orthorhombic CaAgBi (#62) by r2SCAN+rVV10 => volume 26.1 Å³ per atom
triclinic CaCu3HfTc3O12 (#1) by r2SCAN+U => volume 11.5 Å³ per atom
AgTiO2 (C2/m) by r2SCAN+U => volume 13.0 Å³ per atom
orthorhombic Ca3Cu4O7 (#65) by r2SCAN+U => volume 11.8 Å³ per atom
Al2BiSb (P-4m2) by r2SCAN+rVV10 => volume 30.5 Å³ per atom
Sn3Bi2 (P-3m1) by r2SCAN+rVV10 => volume 35.1 Å³ per atom
hexagonal La2Rh3C2 (#194) by r²SCAN => volume 15.9 Å³ per atom
monoclinic Cu3SnO4 (#12) by r2SCAN+rVV10 => volume 12.4 Å³ per atom